According to r2SCAN + harmonic transition-state theory, C_i diffusion in hafnium (Hf) [P63/mmc] (highest-D direction, nearly independent of orientation) (remark: this method missed its lab check on diffusivities) has a log10 of the diffusion coefficient in m²/s at 100 °C of -44.7, a log10 of the diffusion coefficient in m²/s at 400 °C of -27.3, a log10 of the diffusion coefficient in m²/s at 800 °C of -19.2, an Arrhenius activation energy Ea of diffusion at 400 °C of 2.91 eV and a common logarithm of the diffusion frequency factor D₀ in m²/s at 400 °C of -5.5.